| formula | space group | system | functional | remark | result |
|---|---|---|---|---|---|
| BaO₆RuV | P312 | - | r²SCAN+D3(BJ)-ATM | not the ground state | hole mass (harmonic mean over directions) 1.201 m_e; largest spin moment on one atom 1.716 μB |
| La₃Zn₂ | I4/mmm | Y(La) (13-fold site), 1 of 15 replaced | r2SCAN | - | density of states within about 0.4 eV of the Fermi level 0.985 states/eV per atom |
| Ga₃NiSi₂Y₃ | P31m | V(Y)⁰, 27-atom supercell, elemental reference states | HSE06 | doubtful: it includes the strain energy of another functional's geometry | defect formation energy 3.30 eV |
| (112̄0) Ca₂Ga₂LaZn₂ surface | R3̄m | thickness t = 4.4 Å | HSE06 | - | calculated band gap 0.00 eV |
| InCuGa2O4 | C2/m | neutral Cu vacancy, 32-atom cell, from the pure elements | r2SCAN | - | defect formation energy 0.37 eV |
| Sn2Si9C | P3m1 | neutral Si interstitial, 36-atom cell | r2SCAN | - | density of states within about 0.4 eV of the Fermi level 0.102 states/eV per atom |
| Sc3AuAl2 | P4/mmm | (110) surface, 12.0 Å film | r2SCAN | - | calculated band gap 0.00 eV |
| Nb12Mo3W | I4/mmm | - | SevenNet-l3i5 (machine-learned potential) | - | shear modulus (Hill average) 24.55 GPa; Young's modulus (Hill average) 70.74 GPa; highest zone-centre vibration of the computed cell 241.7 cm⁻¹; energy of mixing from Nb3Mo and Nb3W in the P4/mmm structure 2.820 meV/atom; Poisson's ratio (Hill average) 0.441; longitudinal speed of sound in a polycrystal 4.999 km/s |
| C₃CrTaZr | Imm2 | - | rVV10 | - | net moment 0.36 μB/atom |
| (112̄0) In₄NP₃ surface | P3m1 | thickness t = 4.0 Å | HSE06 | - | ionization energy 5.96 eV |
| K2Te5 | C2/m | Sb substituting for Te (4-fold site), 1 in 20 | PBEsol0 | - | largest spin moment on one atom 0.082 μB |
| Mg7Pd2Ag | P3m1 | - | MACE-MPA-0 (machine-learned potential) | - | lowest optical phonon at the zone centre (negative if imaginary) 52.58 cm⁻¹ |